{"compound": "am-InGaZnO4", "system": "In atom (bonded to 6 O; 3.82 Å from the defect) at an O vacancy (charge 0; the missing O was bonded to 1 In and 2 Ga; nearest metals Ga at 1.6 Å, Ga at 1.8 Å, In at 2.3 Å, Zn at 2.9 Å and Zn at 3.0 Å)", "method": "LAK on r2SCAN geometries", "remark": "such values missed their lab check, which had only other elements; a learned potential made the glass", "C_Q(¹¹⁵In) [MHz]": 165}